First-principles data

one rhodium atom on free-standing monolayer 1H-TaS$_{2}$ with one tantalum vacancy by rev-vdW-DF2 (remark: the same calculation in r2SCAN+rVV10 missed its lab check) => E$_{ads}$ at the most favorable site, referenced to the isolated atom, positive for binding 10.16 eV, energy of the transition state for crossing the sheet, with the free atom as zero -6.16 eV, most favorable site energy measured from bulk rhodium -4.04 eV, relative energy of the pass-through transition state (zero: Rh atom in its bulk) -0.04 eV, most favorable site energy, adatom on the perfect sheet as reference -5.50 eV, energy of the penetration transition state referenced to the adatom on the pristine sheet -1.50 eV
one Al atom on a free-standing 1H-WS$_{2}$ monolayer with an S tetravacancy, two adjacent sites vacant in both the top and bottom faces by r²SCAN+rVV10 (remark: this method missed its lab check) => E$_{ads}$ at the most favorable site, referenced to the isolated atom, positive for binding 2.94 eV, energy of the transition state for crossing the sheet, with the free atom as zero -1.32 eV, most favorable site energy measured from bulk aluminum 0.80 eV, relative energy of the pass-through transition state (zero: Al atom in its bulk) 2.41 eV, most favorable site energy, adatom on the perfect sheet as reference -1.85 eV, energy of the penetration transition state referenced to the adatom on the pristine sheet -0.24 eV
Cu (Fm-3m, #225), Zr-O pair (Zr on Cu's site and interstitial O), supercell with 108 lattice sites by RPBE on rescaled r²SCAN geometries (remark: not checked against measurements) => binding energy of the lowest-energy configuration found (positive = attractive) 1.167 eV
one Mo atom on free-standing monolayer 1H-MoS2 with three empty S columns about one ring by RPBE on r²SCAN+rVV10 geometries (remark: the same calculation in r2SCAN+rVV10 missed its lab check) => E$_{ads}$ at the most favorable site, referenced to the isolated atom, positive for binding 5.10 eV, energy of the transition state for crossing the sheet, with the free atom as zero -3.03 eV, most favorable site energy, adatom on the perfect sheet as reference -4.28 eV, energy of the penetration transition state referenced to the adatom on the pristine sheet -2.21 eV
one Al atom on free-standing monolayer 1H-MoS2 with Re in place of one Mo by r²SCAN+rVV10 (remark: this method missed its lab check) => E$_{ads}$ at the most favorable site, referenced to the isolated atom, positive for binding 1.85 eV, energy of the transition state for crossing the sheet, with the free atom as zero 0.82 eV, most favorable site energy measured from bulk aluminum 1.89 eV, relative energy of the pass-through transition state (zero: Al atom in its bulk) 4.55 eV, most favorable site energy, adatom on the perfect sheet as reference -0.27 eV, energy of the penetration transition state referenced to the adatom on the pristine sheet 2.39 eV
one Li adatom on free-standing monolayer h-BN with a four-atom hole (one N and its three neighbours) whose 6 rim atoms are replaced by O by rev-vdW-DF2 on r²SCAN+rVV10 geometries (remark: the same calculation in r2SCAN+rVV10 missed its lab check) => E$_{ads}$ at the most favorable site, referenced to the isolated atom, positive for binding 1.21 eV, most favorable site energy, adatom on the perfect sheet as reference -1.04 eV
one Zr atom on free-standing monolayer 1H-MoS2 with a vacancy of one Mo and all its six S neighbours by r²SCAN+rVV10 (remark: this method missed its lab check; the empty opening is metastable) => E$_{ads}$ at the most favorable site, referenced to the isolated atom, positive for binding 8.61 eV, most favorable site energy measured from bulk zirconium -2.65 eV, most favorable site energy, adatom on the perfect sheet as reference -5.65 eV
single Cu adatom on suspended graphene with a tetravacancy made by removing one C atom and its three neighbours, each of its 6 edge atoms terminated by one H by rev-vdW-DF2 on r²SCAN+rVV10 geometries (remark: the same calculation in r2SCAN+rVV10 missed its lab check) => E$_{ads}$ at the most favorable site, referenced to the isolated atom, positive for binding 1.47 eV, energy of the transition state for crossing the sheet, with the free atom as zero -0.48 eV, most favorable site energy, adatom on the perfect sheet as reference -1.08 eV, energy of the penetration transition state referenced to the adatom on the pristine sheet -0.10 eV
one Na atom on suspended graphene containing a single C vacancy by HSE06+rVV10 on r²SCAN+rVV10 geometries (remark: the same calculation in r2SCAN+rVV10 missed its lab check) => E$_{ads}$ at the most favorable site, referenced to the isolated atom, positive for binding 2.19 eV, energy of the transition state for crossing the sheet, with the free atom as zero 3.74 eV, most favorable site energy, adatom on the perfect sheet as reference -1.40 eV, energy of the penetration transition state referenced to the adatom on the pristine sheet 4.54 eV
In/1H-MoSe$_{2}$ monolayer with one upper-face Se monovacancy (one In atom, no substrate) by rev-vdW-DF2 on r²SCAN+rVV10 geometries (remark: the same calculation in r2SCAN+rVV10 missed its lab check) => E$_{ads}$ at the most favorable site, referenced to the isolated atom, positive for binding 2.37 eV, energy of the transition state for crossing the sheet, with the free atom as zero 3.13 eV, most favorable site energy, adatom on the perfect sheet as reference -1.31 eV, energy of the penetration transition state referenced to the adatom on the pristine sheet 4.20 eV
one Pd atom on a free-standing 1H-WSe$_{2}$ monolayer with an Se tetravacancy, two adjacent sites vacant in both the top and bottom faces by r²SCAN+rVV10 (remark: this method missed its lab check) => E$_{ads}$ at the most favorable site, referenced to the isolated atom, positive for binding 4.44 eV, energy of the transition state for crossing the sheet, with the free atom as zero -3.04 eV, most favorable site energy measured from bulk palladium 0.00 eV, relative energy of the pass-through transition state (zero: Pd atom in its bulk) 1.40 eV, most favorable site energy, adatom on the perfect sheet as reference -2.18 eV, energy of the penetration transition state referenced to the adatom on the pristine sheet -0.78 eV
one Pt atom on free-standing monolayer h-BN with a single B vacancy, at 2% biaxial tension by r²SCAN+rVV10 (remark: this method missed its lab check) => E$_{ads}$ at the most favorable site, referenced to the isolated atom, positive for binding 7.14 eV, energy of the transition state for crossing the sheet, with the free atom as zero -6.08 eV, most favorable site energy measured from bulk platinum -1.03 eV, relative energy of the pass-through transition state (zero: Pt atom in its bulk) 0.03 eV, most favorable site energy, adatom on the perfect sheet as reference -5.29 eV, energy of the penetration transition state referenced to the adatom on the pristine sheet -4.23 eV
one Ta atom on free-standing pristine hexagonal bilayer SiO2 by r²SCAN+rVV10 (remark: this method missed its lab check) => E$_{ads}$ at the most favorable site, referenced to the isolated atom, positive for binding 2.00 eV, most favorable site energy measured from bulk tantalum 6.30 eV
Sn adatom on free-standing 1L 1H-MoS$_{2}$ with one top-face S atom exchanged for O by RPBE on r²SCAN+rVV10 geometries (remark: the same calculation in r2SCAN+rVV10 missed its lab check) => E$_{ads}$ at the most favorable site, referenced to the isolated atom, positive for binding 0.62 eV, energy of the transition state for crossing the sheet, with the free atom as zero 5.35 eV, most favorable site energy, adatom on the perfect sheet as reference 0.02 eV, energy of the penetration transition state referenced to the adatom on the pristine sheet 5.99 eV
single Sn atom on freestanding 1H-phase WSe$_{2}$ monolayer with two Se vacancies on opposite faces at nearest sites by RPBE on r²SCAN+rVV10 geometries (remark: the same calculation in r2SCAN+rVV10 missed its lab check) => E$_{ads}$ at the most favorable site, referenced to the isolated atom, positive for binding 1.99 eV, energy of the transition state for crossing the sheet, with the free atom as zero 1.30 eV, most favorable site energy, adatom on the perfect sheet as reference -1.53 eV, energy of the penetration transition state referenced to the adatom on the pristine sheet 1.75 eV
Cd/1H-WS$_{2}$ monolayer with one upper-face S monovacancy (one Cd atom, no substrate) by RPBE on r²SCAN+rVV10 geometries (remark: the same calculation in r2SCAN+rVV10 missed its lab check) => E$_{ads}$ at the most favorable site, referenced to the isolated atom, positive for binding -0.80 eV, energy of the transition state for crossing the sheet, with the free atom as zero 7.68 eV, most favorable site energy, adatom on the perfect sheet as reference 0.65 eV, energy of the penetration transition state referenced to the adatom on the pristine sheet 7.53 eV